First-principles data

HSE06 gives AuYSi(11-20) surface [P63mc, hexagonal] (slab thickness = 8.5 Å) (remark: doubtful) a DOS within ~0.2 eV of E_F of 0.144 states/eV per atom. LDA gives UGeTe [I4/mmm, tetragonal] a DOS within ~0.4 eV of E_F of 2.160 states/eV per atom, a spin polarisation near the Fermi level of 69.85 % and a maximum local spin moment of 1.576 μ_B. Experiment gives it an ordered moment of 1.5 μB (UGeTe type, for U). HSE12 gives Cd3BeS2Te2(11-20) surface [R3m, rhombohedral] (slab thickness = 4.2 Å) (remark: doubtful: it includes the strain energy of another functional's geometry) a γ_surf of 0.21 J m-2. PBEsol predicts that a neutral Zr vacancy (V_Zr) (14-fold site) in Bi2PdZr6 [P31m, trigonal] (supercell of 27 atoms) has a DOS within ~0.4 eV of E_F of 0.887 states/eV per atom.